First-principles data

CaTiO3 (Imma), on the lattice of CaSnO3 / SCAN / computed band gap 2.36 eV; vs expt.: unstrained CaTiO3 (Pnma): band gap = 3.4 eV
CdHgTl2Cl2 (P-4m2) / vdW-DF3-opt1 (remark: doubtful) / D(E) averaged from about 0.4 eV below to about 0.4 eV above E_F 0.085 states/eV per atom
WTaGe2Si2 (Cm) / optB88-vdW / D(E) averaged from about 0.2 eV below to about 0.2 eV above E_F 0.253 states/eV per atom
Zr3IrZnNiAl3 (P-6) / PET-OMat-S (machine-learned potential) (remark: doubtful: it relaxed to a cell whose proportions differ from the given one's by over 8%) / lowest zone-centre optic mode frequency (negative when imaginary) 122.2 cm^-1
RbMgBi (P4/nmm) / r²SCAN / CBM effective mass 0.10 mₑ
CsCaP (P4/nmm) / PET-OMat-S (machine-learned potential) / volume 35.5 Å³/atom
Ba2V3O9 (P21), +1% biaxial strain in the (001) plane, other dimensions held / GGA-PBEsol (remark: without LO-TO splitting) / highest optical phonon frequency at Γ 907 cm^-1
Mg2Ga (P4/nmm) / r²SCAN / D(E) averaged from about 0.2 eV below to about 0.2 eV above E_F 0.319 states/eV per atom / Drude plasma energy ħω_p averaged over directions 6.360 eV / in-plane Drude plasma frequency 7.182 eV / ω_p ∥ c 4.266 eV / product of resistivity and electron mean free path, averaged over directions 12.42 10⁻¹⁶ Ω m² / basal-plane ρλ 10.13 10⁻¹⁶ Ω m²
beta-Bi2Ti4O11, -1% uniaxial strain along [010] / rVV10 / computed band gap 2.18 eV; vs expt.: unstrained Bi2Ti4O11 (monoclinic, C2/c): optical gap = 3.24 eV (powder, UV-Vis diffuse reflectance)
Rb2WOCl5 (I4mm) / BLYP (remark: doubtful: it includes the strain energy of another functional's geometry) / E_form -1.79 eV atom⁻¹
ordered Cd0.4Zn0.6Te (I-4m2) / BLYP (remark: doubtful: it includes the strain energy of another functional's geometry) / E_form -0.51 eV atom⁻¹
HfPtZnCu (I-4m2) / PET-MAD-S 1.6 (machine-learned potential) / B_0 160 GPa
W3MoS2Se6 (P3m1) / PET-OMat-S+D3(BJ) (machine-learned potential) / lowest zone-centre optic mode frequency (negative when imaginary) 16.11 cm^-1
LaIn2BiTeS3 (Pm) / PET-OMat-S (machine-learned potential) / volume 30.8 Å³/atom
InCdAs2 (P2/m) / PET-OMat-S (machine-learned potential) (remark: without LO-TO splitting) / highest optical phonon frequency at Γ 226 cm^-1
1T-NbTe2 (P-3m1), +2.25% uniaxial strain along [11-20] / vdW-DF-C09 / lowest zone-centre optic mode frequency (negative when imaginary) 112.3 cm^-1
ordered Ge0.25Si0.75 (P-4m2), +1.5% biaxial strain in the (001) plane / GGA-PBEsol / strain energy 4.445 meV atom⁻¹ / average in-plane stress (tensile positive) 2.294 GPa
Pb2HfSnO6 (R3) / GGA-PBEsol / lowest zone-centre optic mode frequency (negative when imaginary) 84.07 cm^-1 / direction-averaged optical dielectric constant 4.989 / directionally averaged long-wavelength refractive index 2.234 / optical birefringence (extraordinary minus ordinary) -0.095
V2MoRh (P4/mmm) / HSE / lowest zone-centre optic mode frequency (negative when imaginary) 123.5 cm^-1
TaRu5 (Cmmm) / HSE / computed band gap 0.00 eV
Sc2ZrN3 (I4/mmm) / GGA-PBEsol / D(E) averaged from about 0.2 eV below to about 0.2 eV above E_F 0.176 states/eV per atom
Al2CO (I-42d) / ωB97X / computed band gap 7.72 eV
ordered Al0.75In0.25As (P-43m), at 6 GPa / GFN1-xTB (tight binding) / volume 21.0 Å³/atom
La3CuSnSe7 (P63) / r²SCAN / volume 26.7 Å³/atom
Mg2RuH6 (Fm-3m) / r²SCAN / lowest zone-centre optic mode frequency (negative when imaginary) -214.3 cm^-1 / direction-averaged optical dielectric constant 4.814 / directionally averaged long-wavelength refractive index 2.194 / optical birefringence (extraordinary minus ordinary) 0.000
Li2HgSiS2Se2 (Fmm2) / PET-MAD-S 1.6+D3(BJ) (machine-learned potential) / E_form -0.96 eV atom⁻¹
Pd2PtSn4 (C2/m) / GGA-PBEsol / speed of sound (longitudinal, polycrystalline) 4.017 km s⁻¹ / transverse acoustic velocity v_T in polycrystalline form 1.928 km s⁻¹ / Debye temperature derived from elastic moduli 236.7 K
Au3Zn2Al (Cmmm), at 7.5 GPa / GGA-PBEsol / volume 14.8 Å³/atom
LaSc3InN5 (Imm2) / GGA-PBEsol (remark: doubtful: the gap is so narrow that the bands may be crossed or inverted) / computed E_g^dir 0.080 eV
Ti3Pt3Ge2C (I-4m2) / GGA-PBEsol / lowest zone-centre optic mode frequency (negative when imaginary) 66.71 cm^-1
LuCo2Ge2 (Fmmm) / HSEsol / volume 14.6 Å³/atom
TaNiCuSi2 (I-4m2) / HSE / E_form -0.36 eV atom⁻¹